DFT results

With DD-PBE0, we obtain for BaCa3Sb2O [I4mm] a theoretical band gap of 1.5 eV.
With PBEsol, we obtain for molybdenum at the gold position in L12-ordered Au3Cu (1-in-24 replacement) a density of states within about 0.4 eV of the Fermi level of 0.396 states/eV per atom, a spin polarisation near the Fermi level of -1.01 %, a net spin moment of the cell of 2.201 μB and a largest spin moment on one atom of 1.387 μB.
Calculations on Ti2WGa2 [P4/mbm] with TM yield a volume of 15 Å³ per atom.
Calculations on ordered CsI0.5Br1.5 [Cm] with PBEsol yield a volume of 47 Å³ per atom.
With HISS, we obtain for neutral antisite manganese on the tin sublattice in Zr6MnSn2 [P-62m] (periodic cell with 27 atoms) a largest spin moment on one atom of 4.535 μB.
Calculations on the Cs2IrOCl5 (001) surface [Cmcm] (t_film = 4.3 Å) with HSE06 yield an ionization potential of 7.1 eV.
Calculations on the (11-20) surface of Cd3Hg2SeTe4 [R3m] (9.1 Å film) with rVV10 (remark: doubtful: it includes the strain energy of another functional's geometry) yield a surface energy of 0.3 J/m².
With N12-SX, we obtain for Zn4Al3InN4O4 [P1] (remark: doubtful: it includes the strain energy of another functional's geometry) an energy of mixing from ZnAlNO and ZnInNO in the Pca21 structure of 17.04 meV/atom.